Simulation summary

yttrium iron garnet (Y3Fe5O12) in No. 230; r2SCAN+U; bulk elastic modulus: 165 GPa; vs measured: bulk modulus = 161.5 GPa (garnet, single crystal, 296 K, from single-crystal stiffnesses)
CaMgCo2N2 in No. 115; r2SCAN; ΔEf: -0.54 eV/atom
In3O4 in No. 147; r2SCAN; volume per atom: 13.5 A^3/atom
manganic oxide (Mn2O3) in No. 148; r2SCAN+U; theoretical density: 5.11 g/cm3; decomposition energy (negative if stable): 29 meV atom⁻¹; vs measured: Mn2O3 (phase not stated): density = 4.9 g/cm³
ZrTiWMn3 in P63mc; r2SCAN; largest site-resolved magnetic moment: 2.73 Bohr magnetons; μ0M: 0.00 T; modulus of the electron spin polarization P(EF): 0.00 %
PtAu2O5 in P-1; r2SCAN; theoretical density: 9.62 g/cm3; decomposition energy (negative if stable): 123 meV atom⁻¹; crystal binding energy relative to isolated atoms: 3.54 eV/atom; density of states at the Fermi level: 0.28 per eV per atom
Zn4O2NF in No. 82; r2SCAN; bulk elastic modulus: 125 GPa
MgMnGeTe3 in No. 31; r2SCAN+rVV10; largest site-resolved magnetic moment: 4.12 Bohr magnetons; μ0M: 0.00 T; min(E_non-FM) − EFM: -426 meV per magnetic atom
FeBe3 in No. 221, without spin polarization; r2SCAN; modulus of rigidity (G): 56.8 GPa; E: 154 GPa
TiMo6S8 in No. 148; r2SCAN; calculated E_gap: 0.00 eV
CuMnOSe in No. 129; r2SCAN+rVV10; largest site-resolved magnetic moment: 3.65 Bohr magnetons; μ0M: 0.00 T; modulus of the electron spin polarization P(EF): 0.00 %; min(E_non-FM) − EFM: -35 meV per magnetic atom
NaTiHg in Pmm2; r2SCAN; magnetization M: 0.04 μB/atom